DFT results

At the optB88-vdW level, Zr4GaN2S (P-6m2) shows a density of states within about 0.4 eV of the Fermi level of 0.410 states/eV per atom.
At the SCAN+rVV10 level, Li substituting for Zr in ZrS (P4/nmm) (12.5% Li) shows a density of states within about 0.4 eV of the Fermi level of 0.463 states/eV per atom.
At the PBEsol level, Au substituting for Ag (site 1 of 3) in Ag5Cu4 (R3) (5% Au) shows a density of states within about 0.4 eV of the Fermi level of 0.287 states/eV per atom.
According to r²SCAN, a neutral missing Sn atom (v(Sn)) (site 4 of 4) in Sn5Ge7 (No. 3) (24-site supercell) has a density of states within about 0.4 eV of the Fermi level of 0.248 states/eV per atom.
According to HSE06, a Sc substitutional on Ca (Sc(Ca)) in CaMgSb (No. 139) (substitution level 1/18) has a density of states within about 0.4 eV of the Fermi level of 0.160 states/eV per atom.
At the r²SCAN level, a neutral missing Fe atom (v(Fe)) in LaTi2FeO6 (No. 146) (40-site supercell) shows a density of states within about 0.4 eV of the Fermi level of 0.298 states/eV per atom, a spin polarisation near the Fermi level of -55.88 %, a net spin moment of the cell of 10.03 μB and a largest spin moment on one atom of 3.618 μB.
At the HSE06 level, La4Te2SeS (No. 10) shows a density of states within about 0.4 eV of the Fermi level of 0.378 states/eV per atom.
According to HSE06, a neutral missing Ca atom (v(Ca)) in Ca2Sc2Sb2P (No. 139) (35-site supercell) has a density of states within about 0.4 eV of the Fermi level of 0.357 states/eV per atom.
According to rVV10, a neutral missing Se atom (v(Se)) in SnZnSeTe (No. 8) (36-site supercell) has a density of states within about 0.4 eV of the Fermi level of 0.103 states/eV per atom.
According to HSE06, Pt8Al21 (No. 88) has a density of states within about 0.4 eV of the Fermi level of 0.168 states/eV per atom.
At the HSE06 level, a neutral missing As atom (v(As)) in Sn6As2Se3S (No. 2) (36-site supercell) shows a density of states within about 0.4 eV of the Fermi level of 0.249 states/eV per atom.
According to r2SCAN+SOC, Ba4SrSn3O12 (No. 229) has a density of states within about 0.4 eV of the Fermi level of 0.777 states/eV per atom.
According to r2SCAN+SOC, a Mo substitutional on vanadium (Mo(V)) (site 3 of 3) in HfV3In2C2 (No. 156) (substitution level 1/12) has a density of states within about 0.4 eV of the Fermi level of 0.616 states/eV per atom.
At the HSE06+D3(BJ) level, a neutral missing S atom (v(S)) (site 4 of 4) in ZrW2MoS8 (No. 8) (24-site supercell) (remark: doubtful: the average over energy may be far from the value at the Fermi level itself, and can even change the other way) shows a density of states within about 0.4 eV of the Fermi level of 0.160 states/eV per atom.
At the r²SCAN level, Cu substituting for Ag (site 1 of 2) in MnAu12Ag3 (P4/mmm) (1 in 6) shows a density of states within about 0.4 eV of the Fermi level of 0.299 states/eV per atom, a spin polarisation near the Fermi level of -7.06 %, a net spin moment of the cell of 9.223 μB and a largest spin moment on one atom of 4.464 μB.
At the LDA level, Zr2TiSe3Te3 (No. 8) shows a density of states within about 0.4 eV of the Fermi level of 0.371 states/eV per atom.
At the r²SCAN level, a Hf substitutional on Ti (Hf(Ti)) (13-fold site) in ZrTi4Ir (No. 12) (substitution level 1/24) shows a density of states within about 0.4 eV of the Fermi level of 1.026 states/eV per atom.
At the HSE06 level, a neutral missing Ca atom (v(Ca)) in BaCaGa2Si2 (No. 194) (36-site supercell) shows a density of states within about 0.4 eV of the Fermi level of 0.291 states/eV per atom.
At the PBEsol level, a Hf substitutional on Sc (Hf(Sc)) in ScTaCr4 (No. 216) (substitution level 1/4) shows a density of states within about 0.4 eV of the Fermi level of 0.639 states/eV per atom.
At the HSE06 level, a neutral B interstitial in Y8PtSe3S4 (R-3m) (32-atom cell) shows a density of states within about 0.4 eV of the Fermi level of 0.356 states/eV per atom.
According to PBEsol, a neutral missing Ti atom (v(Ti)) (site 2 of 2) in Ti3FeS6 (No. 163) (40-site supercell) has a density of states within about 0.4 eV of the Fermi level of 0.622 states/eV per atom, a spin polarisation near the Fermi level of -2.76 %, a net spin moment of the cell of 3.667 μB and a largest spin moment on one atom of 2.388 μB.
At the PBEsol level, a neutral Pt-on-Al antisite (8-fold site) in RuPtNi2Al2 (P4mm) (24-atom cell) shows a density of states within about 0.4 eV of the Fermi level of 0.864 states/eV per atom.
At the r2SCAN+rVV10 level, Pt2Co3Rh5Ni6 (Fmm2) shows a density of states within about 0.4 eV of the Fermi level of 1.014 states/eV per atom, a spin polarisation near the Fermi level of -49.95 % and a largest spin moment on one atom of 2.188 μB.
At the r2SCAN+D3(BJ) level, Br substituting for Te (site 3 of 3) in Hf3ZrS5Te3 (P3m1) (1 in 12) shows a density of states within about 0.4 eV of the Fermi level of 0.270 states/eV per atom.